At the r²SCAN level, Mg8In5Ga (space group I-4) shows a reflectance (450 nm) of 83 %, a reflectance (550 nm) of 83 %, a reflectance (633 nm) of 83 % and a reflectance (650 nm) of 83 %. According to r²SCAN, CoAuSb2 (space group P-3m1) has a reflectance (450 nm) of 51 %, a reflectance (550 nm) of 52 %, a reflectance (633 nm) of 56 % and a reflectance (650 nm) of 57 %. At the r²SCAN level, MgPtAu4 (space group C2/c) shows a reflectance (450 nm) of 49 %, a reflectance (550 nm) of 55 %, a reflectance (633 nm) of 61 % and a reflectance (650 nm) of 62 %. According to r²SCAN, Mg6Pd10Ag (space group P-31m) has a reflectance (450 nm) of 53 %, a reflectance (550 nm) of 58 %, a reflectance (633 nm) of 61 % and a reflectance (650 nm) of 62 %. According to r²SCAN, ScRh6Si4 (space group P-6m2) has a reflectance (450 nm) of 50 %, a reflectance (550 nm) of 50 %, a reflectance (633 nm) of 53 % and a reflectance (650 nm) of 54 %. According to r²SCAN, Y2RuGa2 (space group C2/m) has a reflectance (450 nm) of 44 %, a reflectance (550 nm) of 51 %, a reflectance (633 nm) of 52 % and a reflectance (650 nm) of 54 %. At the r²SCAN+U level, Cu3CdFe4O12 (space group Im-3) shows a reflectance (450 nm) of 30 %, a reflectance (550 nm) of 25 %, a reflectance (633 nm) of 28 % and a reflectance (650 nm) of 29 %. According to r²SCAN, Sr2CuAu6Sn (space group C2/m) has a reflectance (450 nm) of 57 %, a reflectance (550 nm) of 62 %, a reflectance (633 nm) of 64 % and a reflectance (650 nm) of 65 %. At the r²SCAN level, Nb5Ge2As (space group I4/mcm) shows a reflectance (450 nm) of 48 %, a reflectance (550 nm) of 50 %, a reflectance (633 nm) of 52 % and a reflectance (650 nm) of 52 %. At the r²SCAN+rVV10 level, Zr3Te4 (space group C2/m) shows a reflectance (450 nm) of 36 %, a reflectance (550 nm) of 33 %, a reflectance (633 nm) of 30 % and a reflectance (650 nm) of 30 %. At the r²SCAN level, Ca2Rh3PtSb4 (space group P-4m2) shows a reflectance (450 nm) of 34 %, a reflectance (550 nm) of 45 %, a reflectance (633 nm) of 50 % and a reflectance (650 nm) of 53 %. At the r²SCAN level, AgAu6Zn5 (space group Cmmm) shows a reflectance (450 nm) of 64 %, a reflectance (550 nm) of 65 %, a reflectance (633 nm) of 82 % and a reflectance (650 nm) of 85 %. At the r²SCAN+rVV10 level, InZrSe2 (space group C2/m) shows a reflectance (450 nm) of 36 %, a reflectance (550 nm) of 41 %, a reflectance (633 nm) of 38 % and a reflectance (650 nm) of 37 %. According to r²SCAN, Y2CuAu3Ge4 (space group P-4m2) has a reflectance (450 nm) of 53 %, a reflectance (550 nm) of 55 %, a reflectance (633 nm) of 56 % and a reflectance (650 nm) of 55 %. At the r²SCAN level, CeZn2 (space group Imma) shows a reflectance (450 nm) of 53 %, a reflectance (550 nm) of 59 %, a reflectance (633 nm) of 62 % and a reflectance (650 nm) of 62 %. According to r²SCAN, ScHfIn (space group I4mm) has a reflectance (450 nm) of 52 %, a reflectance (550 nm) of 52 %, a reflectance (633 nm) of 53 % and a reflectance (650 nm) of 53 %. According to r²SCAN, Zr6NbAl5 (space group P2/m) has a reflectance (450 nm) of 53 %, a reflectance (550 nm) of 56 %, a reflectance (633 nm) of 58 % and a reflectance (650 nm) of 59 %. According to r²SCAN, Pt2MnSi (space group Cmcm) has a reflectance (450 nm) of 48 %, a reflectance (550 nm) of 47 %, a reflectance (633 nm) of 49 % and a reflectance (650 nm) of 48 %. According to r²SCAN, IrCu2Ga8 (space group C2/m) has a reflectance (450 nm) of 67 %, a reflectance (550 nm) of 67 %, a reflectance (633 nm) of 67 % and a reflectance (650 nm) of 67 %. At the r²SCAN level, SrNi3Sn2 (space group P63/mmc) shows a reflectance (450 nm) of 39 %, a reflectance (550 nm) of 44 %, a reflectance (633 nm) of 50 % and a reflectance (650 nm) of 51 %. At the r²SCAN level, LaAu5Si2 (space group Immm) shows a reflectance (450 nm) of 46 %, a reflectance (550 nm) of 49 %, a reflectance (633 nm) of 56 % and a reflectance (650 nm) of 56 %. At the r²SCAN level, Mg5Ag2 (space group Ibam) shows a reflectance (450 nm) of 81 %, a reflectance (550 nm) of 83 %, a reflectance (633 nm) of 83 % and a reflectance (650 nm) of 82 %. At the r²SCAN level, Ca2MgIr2Al (space group Ibam) shows a reflectance (450 nm) of 53 %, a reflectance (550 nm) of 57 %, a reflectance (633 nm) of 60 % and a reflectance (650 nm) of 62 %. According to r²SCAN, type-II clathrate Na3Si17 has a reflectance (450 nm) of 39 %, a reflectance (550 nm) of 31 %, a reflectance (633 nm) of 24 % and a reflectance (650 nm) of 22 %.